DFT results

Task: estimate the rev-vdW-DF2 result for antiparallel bilayer PtS₂ sliding from AbC AcB to AbC BaC stacking (anion sites in capitals, lowest plane first, at a biaxial strain of -2%) (remark: the same calculation in r2SCAN+rVV10 missed its lab check; sensitive to the choice of valence shells).
Answer: shear soliton width (Frenkel-Kontorova model) 2.99 nm

Task: estimate the optB86b-vdW result for parallel bilayer WS₂ on the sliding pathway with initial state AbA BcB and final state AbA CaC (under 0.5 GPa of vertical compressive stress, atomic planes lettered upward, capitals mark anions) (remark: the same calculation in r2SCAN+rVV10 missed its lab check; sensitive to the choice of valence shells).
Answer: shear soliton width (Frenkel-Kontorova model) 3.94 nm

Task: estimate the optB86b-vdW result for antiparallel bilayer HfSe₂ sliding from AbC AcB to AbC BaC stacking (under 1 GPa of vertical compressive stress, atomic planes lettered upward, capitals mark anions) (remark: the same calculation in r2SCAN+rVV10 missed its lab check; sensitive to the choice of valence shells).
Answer: shear soliton width (Frenkel-Kontorova model) 3.68 nm

Q: What does optB86b-vdW give for parallel bilayer MoS₂ on the sliding pathway with initial state AbA BcB and final state AbA CaC (anion sites in capitals, lowest plane first, at a biaxial strain of +4%) (remark: the same calculation in r2SCAN+rVV10 missed its lab check; sensitive to the choice of valence shells)?
A: The shear soliton width (Frenkel-Kontorova model) is 3.38 nm.

Task: estimate the r2SCAN+rVV10 result for a bilayer of α-In2Se3 (fourfold side down) on α-In2Se3 (fourfold side up) sliding from AcBbA BcCaB to AcBbA CaAbC stacking (under a vertical pressure of 1 GPa, sites lettered from the bottom, anions in capitals) (remark: this method missed its lab check; a layer's own planes slip at some shifts, so it may keep its form only by symmetry).
Answer: shear soliton width (Frenkel-Kontorova model) 2.92 nm